First-principles data

| formula | system | method | remark | result |
|---|---|---|---|---|
| an O vacancy near the interface of amorphous HfO2 on amorphous Al2O3 | 1.7 Å into the amorphous HfO2 from interface 2, at a site bonded to 1 Al + 2 Hf | r²SCAN | one site in one model; includes a wider rearrangement of the stack; the carrier is trapped on other atoms nearby; not converged with the cell's size; a lower structure may be missing; the same calculation in HSE06 missed its lab check | defect level (+2/+1) above EV of a-HfO2 3.35 eV |
| O vacancy with added H near the amorphous HfO2/amorphous SiO2 interface | 1.2 Å into the amorphous HfO2 from interface 1 | HISS | one site in one model; the passivant doesn't stay bonded at the defect; includes a wider rearrangement of the stack; the same calculation in HSE06 missed its lab check | defect level (+3/+1) above EV of a-HfO2 3.57 eV |